{"compound": "amorphous Ga-Zn mixed oxide with a molar Ga-to-Zn ratio of 5:1", "system": "O atom (bonded to 3 Ga and 1 Zn; 2.68 Å from the defect) at interstitial H (charge -1; as H on metal; nearest metals Ga at 1.6 Å, Ga at 1.7 Å, Ga at 2.8 Å, Ga at 3.0 Å and Ga at 3.1 Å)", "method": "LAK on r2SCAN geometries", "remark": "such values missed their lab check; a learned potential made the glass; usually not the lowest form at this charge", "quadrupole coupling C_Q of ¹⁷O [MHz]": -2.23}
{"compound": "amorphous In-Ga oxide (In:Ga = 2:1)", "system": "O atom (bonded to 3 In and 1 Ga at 1.93 to 2.34 Å), defect-free, quenched sample 4", "method": "r2SCAN with semicore states", "remark": "such values missed their lab check; a learned potential made the glass", "quadrupole coupling C_Q of ¹⁷O [MHz]": -1.03}
{"compound": "amorphous InGaZnO_x (In/Ga/Zn molar ratio 2/1/2)", "system": "O atom (bonded to 3 In and 1 Zn at 2.10 to 2.22 Å), pristine structure from quench run 5", "method": "r2SCAN with semicore states", "remark": "such values missed their lab check; a learned potential made the glass", "quadrupole coupling C_Q of ¹⁷O [MHz]": -2.57}
{"compound": "amorphous In-Zn oxide (In:Zn = 1:3)", "system": "O atom (bonded to 1 In and 3 Zn; 3.63 Å from the defect) at interstitial H (charge +1; as a hydroxyl; nearest metals Zn at 2.4 Å, Zn at 2.5 Å, In at 2.6 Å, In at 2.9 Å and Zn at 2.9 Å)", "method": "LAK on r2SCAN geometries", "remark": "such values missed their lab check; a learned potential made the glass; includes a lasting rearrangement of the glass; the sign means little, as η is near 1", "quadrupole coupling C_Q of ¹⁷O [MHz]": 3.20}
{"compound": "amorphous In-Ga-Zn oxide (In:Ga:Zn = 3:1:1)", "system": "O atom (bonded to 2 In and 2 Zn; 3.93 Å from the defect) at an O vacancy holding one H (charge +1; as H on metal; the missing O was bonded to 2 In and 2 Zn; nearest metals Zn at 1.7 Å, Zn at 1.8 Å, In at 2.5 Å, In at 2.7 Å and Zn at 3.6 Å)", "method": "LAK on r2SCAN geometries", "remark": "such values missed their lab check; a learned potential made the glass", "quadrupole coupling C_Q of ¹⁷O [MHz]": 2.61}
{"compound": "amorphous Ga-Zn mixed oxide with a molar Ga-to-Zn ratio of 1:5", "system": "O atom (bonded to 1 Ga and 3 Zn at 1.85 to 2.29 Å), pristine structure from quench run 6", "method": "r2SCAN with semicore states", "remark": "such values missed their lab check; a learned potential made the glass", "quadrupole coupling C_Q of ¹⁷O [MHz]": 3.30}
{"compound": "amorphous In-Ga-Zn oxide (In:Ga:Zn = 2:1:3)", "system": "O atom (bonded to 3 In and 1 Ga; to 3 In without the defect; 3.70 Å from the defect) at interstitial H (charge -1; as a hydroxyl; nearest metals Zn at 2.5 Å, Zn at 2.5 Å, In at 2.7 Å, Ga at 2.7 Å and Zn at 3.2 Å)", "method": "HSE06 on r2SCAN geometries", "remark": "such values missed their lab check; a learned potential made the glass; it may ionize in a larger cell; metals trap two of the electrons, and in HSE06 such forms are almost never as stable as charge +1", "quadrupole coupling C_Q of ¹⁷O [MHz]": -2.29}
{"compound": "amorphous InGaZnO_x (In/Ga/Zn molar ratio 1/2/1)", "system": "O atom (bonded to 1 In and 2 Ga; 2.57 Å from the defect) at interstitial H (charge -1; as H on metal; nearest metals Zn at 1.6 Å, Ga at 1.9 Å, Ga at 3.0 Å, Ga at 3.1 Å and Ga at 3.2 Å)", "method": "r²SCAN", "remark": "such values missed their lab check; a learned potential made the glass; usually not the lowest form at this charge", "quadrupole coupling C_Q of ¹⁷O [MHz]": 6.39, "field-gradient asymmetry η": 0.46}
{"compound": "amorphous InGaZnO_x (In/Ga/Zn molar ratio 1/3/6)", "system": "O atom (bonded to 2 Ga and 1 Zn; 3.31 Å from the defect) at an O vacancy (charge 0; the missing O was bonded to 1 Ga and 3 Zn; nearest metals Zn at 1.5 Å, Ga at 2.2 Å, Zn at 2.4 Å, Zn at 2.6 Å and Ga at 3.1 Å)", "method": "r²SCAN", "remark": "such values missed their lab check; a learned potential made the glass; it may ionize in a larger cell", "quadrupole coupling C_Q of ¹⁷O [MHz]": 2.98, "field-gradient asymmetry η": 0.79}
{"compound": "amorphous InGaZnO_x (In/Ga/Zn molar ratio 1/4/1)", "system": "O atom (bonded to 1 In and 2 Ga at 1.86 to 2.18 Å), pristine structure from quench run 3", "method": "r2SCAN with semicore states", "remark": "such values missed their lab check; a learned potential made the glass", "quadrupole coupling C_Q of ¹⁷O [MHz]": 4.57}
{"compound": "amorphous InGaZnO_x (In/Ga/Zn molar ratio 3/2/1)", "system": "O atom (bonded to 3 In; 3.18 Å from the defect) at an O vacancy holding one H (charge -1; as H on metal; the missing O was bonded to 2 In and 2 Ga; nearest metals Ga at 1.6 Å, Ga at 1.7 Å, In at 2.5 Å, In at 2.9 Å and In at 3.5 Å)", "method": "HSE06 on r2SCAN geometries", "remark": "such values missed their lab check; a learned potential made the glass; metals trap two of the electrons, and in HSE06 such forms are almost never as stable as charge +1; includes a lasting rearrangement of the glass", "quadrupole coupling C_Q of ¹⁷O [MHz]": 5.41}
{"compound": "amorphous InGaZnO_x (In/Ga/Zn molar ratio 4/1/1)", "system": "O atom (bonded to 3 In and 1 Zn at 2.02 to 2.47 Å), pristine structure from quench run 6", "method": "LAK on r2SCAN geometries", "remark": "such values missed their lab check; a learned potential made the glass", "quadrupole coupling C_Q of ¹⁷O [MHz]": 2.10}
{"compound": "amorphous In-Zn mixed oxide with a molar In-to-Zn ratio of 2:1", "system": "O atom (bonded to 1 In and 3 Zn; 2.97 Å from the defect) at interstitial H (charge -1; as H on metal; nearest metals Zn at 1.7 Å, In at 1.9 Å, In at 2.7 Å, In at 3.1 Å and In at 3.2 Å)", "method": "r²SCAN", "remark": "such values missed their lab check; a learned potential made the glass; usually not the lowest form at this charge; the sign means little, as η is near 1", "quadrupole coupling C_Q of ¹⁷O [MHz]": -2.59, "field-gradient asymmetry η": 0.93}
{"compound": "amorphous Ga-Zn mixed oxide with a molar Ga-to-Zn ratio of 2:1", "system": "O atom (bonded to 3 Ga; 3.17 Å from the defect) at an O vacancy (charge 0; the missing O was bonded to 2 Ga and 1 Zn; nearest metals Ga at 1.5 Å, Ga at 1.5 Å, Zn at 2.3 Å, Ga at 2.9 Å and Ga at 3.3 Å)", "method": "HSE06 on r2SCAN geometries", "remark": "such values missed their lab check; a learned potential made the glass; the sign means little, as η is near 1", "quadrupole coupling C_Q of ¹⁷O [MHz]": -4.25}
{"compound": "amorphous Ga-Zn mixed oxide with a molar Ga-to-Zn ratio of 1:1", "system": "O atom (bonded to 1 Ga and 3 Zn at 1.94 to 2.05 Å), pristine structure from quench run 6", "method": "LAK on r2SCAN geometries", "remark": "such values missed their lab check; a learned potential made the glass", "quadrupole coupling C_Q of ¹⁷O [MHz]": 1.44}
{"compound": "amorphous In-Zn mixed oxide with a molar In-to-Zn ratio of 1:2", "system": "O atom (bonded to 2 In and 2 Zn; 3.04 Å from the defect) at interstitial H (charge +1; as a hydroxyl; nearest metals Zn at 2.4 Å, Zn at 2.5 Å, Zn at 2.6 Å, In at 2.7 Å and Zn at 3.0 Å)", "method": "LAK on r2SCAN geometries", "remark": "such values missed their lab check; a learned potential made the glass", "quadrupole coupling C_Q of ¹⁷O [MHz]": -3.08}